At the DFT-r2SCAN level, LaPd2Ge2 (I4/mmm) shows a quadrupole coupling size (Ge) of 30.8 MHz and a highest NQR line (Ge) of 5.13 MHz.